According to PBEsol ΔSCF on r2SCAN geometries, an Au substitutional on Mg (AuMg) in periclase (magnesium monoxide) (charge -1, atom: O with 5 Mg at 1.93 to 2.11 Å and 1 Au at 2.35 Å, 2.3 Å from the defect) (remark: such values missed their lab check) has an O 1s core-level shift (CLS) referenced to the ideal bulk crystal of -1.06 eV. At the ωB97X-D3(BJ) level, the gas-phase protolysis Sc(CH3O)2Br + CH3OH → Sc(CH3O)3 + HBr shows a new Sc–O bond length in the first product of 1.88 angstrom, a MBO(Sc–O) for the new bond in the first product of 0.87, a Hirshfeld atomic charge of scandium in product 1 of 0.84 e, a newly formed H–Br bond distance in product 2 of 1.42 angstrom and a Mayer's bond order for the new hydrogen-bromine bond in the second-listed product of 0.99. At the r2SCAN level, the complex formed by the C vacancy and the H interstitial (V_{C}–H_{i}) in 4H-carborundum (P63mc) (C site with quasi-cubic stacking, spin magnetic moments of 1 μB in the +2 charge state and 0 μB in the +1 charge state, with the +2 state in a metastable atomic configuration) (remark: one charge is never the lowest (negative U); this method missed its lab check) shows a transition level ε(2+/+) measured from the VBM of 0.35 eV and a transition level ε(2+/+) measured down from the CBM of 2.25 eV. At the ωB97M-V on a saddle from the learned potential OrbMol-v2 level, the protonolysis reaction PtHF5(g) + H2(g) → PtH2F4(g) + HF(g) (remark: not checked against measurements; DFT didn't confirm this saddle; a species has a lower, rearranged form; strong spin-orbit coupling is left out) shows a transition-state electronic energy relative to the separated reactants, triplet path, step 1 of 2 of 4.1 kJ/mol. At the RPBE level, three-coordinated Ge defect (2 × Ge, 1 × O neighbors) near the interface of Ge(001) with GeO2 (0.9 Å into the Ge from interface 1, total charge 0, reaction: Ge-H + NH3 → Ge-NH2 + H2) (remark: one path at one site in one model; the bonds that change differ from those named; an end point may not be fully relaxed; may include a change elsewhere in the stack; more than one step, with one saddle converged; not checked against measurements) shows a reverse activation energy of 1.75 eV. At the r2SCAN+rVV10 level, the band of the rock of CH3 bonded to N (mixed with the antisymmetric N-C stretch of CH3 bonded to N; the 4th highest in wavenumber of 4 such; one mode per cell) at the reacting site after the step SiMe3(NMe2) → SiMe3* + NMe2* on α-quartz SiO2(0001), bare and siloxane-reconstructed (A_cell = 1.4 nm²) (remark: not checked against measurements; the product may have lower forms) shows an absolute IR intensity A per cell (E-field perpendicular to the surface) of 0.2 km/mol. According to rev-vdW-DF2 with HSE06 band edges, a Pd substitutional on Al (PdAl) in Al7BN8 (Cm) (ordered alloy, Wyckoff position 4b coordinated by 4 N atoms at 1.90 Å on average, using elemental reservoirs) (remark: not checked against measurements) has a midgap formation energy of 6.45 eV and a most stable charge state with the Fermi level at midgap of 0.00 e. According to PBEsol, the band of the symmetric stretch of H bonded to B and Ru (the lower in wavenumber of 2 such; one mode per cell) at the reacting site after the step BH3 → BH2* + H* on bare (0001)-oriented Ru (A_cell = 1.0 nm²) (remark: such values missed their lab check in r2SCAN+rVV10; the product may have lower forms) has a band position (harmonic approximation) of 1795 cm^-1. At the ωB97M-V/SMD//B3LYP-D4 level, scission of the boron–oxygen bond of BF2-OSi(OH)3, a cluster model of borosilicate glass, by HF2⁻ accompanied by NH4⁺ in water (reactants plus 3 explicit H2O, preformed etchant complex conc. 1 M, associative mechanism) (remark: this method missed its lab check) shows an E_elec(RC) rel. to isolated reactants of -58.9 kJ/mol, an electronic energy of INT1 (adduct) relative to the isolated reactants of -134.6 kJ/mol, an electronic energy of the hydrogen-transfer transition state (TS2) referenced to the infinitely separated reactants of -79.5 kJ/mol, an electronic energy change on forming the second intermediate (an adduct) from the isolated reactants of -94.1 kJ/mol and an electronic energy of the product complex relative to the isolated reactants of -151.6 kJ/mol. According to PBEsol on r2SCAN geometries, Zr-site Ti in amorphous Cu50Zr50 (avg. over sites) (remark: not checked against measurements; a learned potential made the glass; the electronic state varies in some hops; only 1 site gave a value; sites were chosen for an easy hop of the host's atom) has a ΔE‡ for the hop into a neighboring Zr vacancy of 0.43 eV. At the ωB97M-V//ωB97X-D3(BJ) level, the gas-phase ligand exchange HfH3I + BH3 → HfH4 + BH2I (remark: not checked against measurements) shows an enthalpy change of the reaction at 298 K of 128.0 kJ/mol, a molar Gibbs energy change on reaction at 100 °C and a pressure of 1 bar of 128.5 kJ/mol, a molar Gibbs energy change on reaction at 200 °C and a pressure of 1 bar of 128.7 kJ/mol, a molar Gibbs energy change on reaction at 300 °C and a pressure of 1 bar of 128.9 kJ/mol and a molar Gibbs energy change on reaction at 400 °C and a pressure of 1 bar of 129.1 kJ/mol. According to r2SCAN, a Pt substitutional on Zr (PtZr) in hafnium zirconate (P-1) (ordered alloy) (remark: the spin is unsure) has an unpaired-electron count n_unp at a net charge of +1 of 1, an unpaired-electron count n_unp at a net charge of 0 of 0.0, an unpaired-electron count n_unp at a net charge of -2 of 0.0, an unpaired-electron count n_unp at a net charge of -4 of 0.0 and a μ_Pt in the PAW sphere at defect charge state q = +1 of 0.36 Bohr magnetons. At the r2SCAN level, Cr segregant at the O-terminated Rh(111)/SiO2(0001) coincidence interface (SiO2 as α-quartz) (most stable interstitial configuration, interfacial area of 0.81 nm² per solute, 13:4 surface-cell matching, rotated 13.9°, strains of -1.5% and -1.5% applied to SiO2) (remark: not checked against measurements; an idealized interface, with no sites tried inside the SiO2) shows a solute segregation energy, referenced to a substitutional site in bulk Rh (negative values favour segregation) of -0.97 eV. At the r2SCAN on HSE06 geometries level, a Pt substitutional on Ge (PtGe) in rutile germanium(IV) oxide (P42/mnm) (charge +1, spin 1/2, about D2h symmetry, nucleus: O with 1 Pt at 1.91 Å and 2 Ge at 1.92 Å, 1.91 Å from the atom with the most spin, mean of 2 alike) (remark: in a test radical the isotropic part was over 25% off the all-electron value) shows an a_iso(¹⁷O) of -17.1 MHz and a uniaxial hyperfine constant b of the oxygen-17 nucleus (A∥ = a + 2b) of -22.2 MHz. At the HSE06 level, tetragonal (P42/nmc) HfO2 with Ca on 3.12% of the cation sites and Ta on 6.25% of the cation sites (stress-free, one quasi-random Hf29Ta2CaO64 cell) (remark: not checked against measurements; the tetragonal cell is distorted, and is tetragonal only on average) shows an average high-frequency dielectric constant ε∞ of 4.47. At the B3LYP-D4/C-PCM level, the first transition state in the aqueous cleavage of the Si-O bond of SiH3-OH by OH⁻ (3 further explicit waters, etchant at 1 mol/L, associative path; at this point: Si-O forms) shows a length of the Si–O bond to the leaving group of 1.674 angstrom, an imaginary-mode frequency νi (magnitude) of 147 cm^-1, a d(Si–O) of the forming bond of 2.471 angstrom and a forming bond–leaving group bond angle of 78 degrees.